{"compound": "LaBi2Te2I5", "space_group": "Pm", "method": "r²SCAN with spin-orbit coupling", "valley splitting energy at the top of the valence band with the r2SCAN meta-GGA [meV]": 0.000}
{"compound": "MgCuSn", "space_group": "P4/nmm", "method": "r²SCAN, for the best-conducting or the mean polarisation", "ħω_p of the lowest plasmon (most conductive polarisation or polarisation average) [eV]": 1.96}
{"compound": "CuAl2-type CuIn2", "space_group": "I4/mcm", "method": "anisotropic Eliashberg theory in PBEsol", "Tc (aniso. Eliashberg) [K]": 0.6}
{"compound": "Li2LaAg", "space_group": "Cmcm", "method": "DFT-r2SCAN", "maximum phonon frequency ω_max at the Gamma point (no NAC) [cm⁻¹]": 333, "minimum optical vibrational frequency [cm⁻¹]": 42, "frequency ω for in-phase motion of lanthanum and its periodic copies [cm⁻¹]": 76}
{"compound": "Cs2RbKI4", "space_group": "Pmm2", "method": "r²SCAN+rVV10", "calculated E_gap [eV]": 4.26}
{"compound": "Ba2FeTaO6", "space_group": "P4/mmm", "system": "element: Fe", "method": "r²SCAN+U+V", "mean r2SCAN linear-response U [eV]": 5.65, "average intersite interaction V with the ligands from r2SCAN linear-response theory [eV]": 1.26}
{"compound": "Al(SeO3)F", "space_group": "P3", "method": "DFT-r2SCAN", "ρ_calc [g cm⁻³]": 3.06, "formation energy with respect to competing phases [meV atom⁻¹]": 56, "cohesion energy [eV/atom]": 4.71}
{"compound": "Bi2TeI", "space_group": "R-3m", "method": "r²SCAN with spin-orbit coupling", "energy gap at the r²SCAN level with spin–orbit interaction [eV]": 0.00, "r2SCAN topological gap [eV]": 0.00}
{"compound": "Li3GaGeO5", "space_group": "Pna21", "method": "DD-r²SCANH with spin-orbit coupling", "Eg^dir − Eg (DD-r2SCANH) [eV]": 0.00}
{"compound": "SrMg2Bi2", "space_group": "P-3m1", "method": "DFT-r2SCAN", "ρ_calc [g cm⁻³]": 5.73, "formation energy with respect to competing phases [meV atom⁻¹]": -107, "cohesion energy [eV/atom]": 2.72}
{"compound": "ScSbF6", "space_group": "R-3", "method": "DFT-r2SCAN", "heat of formation [eV/atom]": -3.26}
{"compound": "YIrP", "space_group": "I41md", "method": "anisotropic Eliashberg theory in PBEsol", "Tc (aniso. Eliashberg) [K]": 5.1}